Calculated properties

Q: What does r2SCAN+rVV10 give for the reaction Si-CH3 + CH3OH → Si-OCH3 + CH4 of one molecule with one Si-CH3 bond in organosilicate glass (SiCOH) in porous form (methyl:Si = 2:3, cell formula Si₂₇C₁₈O₄₅H₅₄) (product of attack on Si (linked to 3 O, 1 C) with C leaving (linked to 3 H, 1 Si, at 110°/110°/112° to the bond), for one representative linkage of 1.83 Å) (remark: the glass is a bond-switching model)?
A: The distance of the molecule's oxygen atom from the attacked silicon atom is 1.62 Å.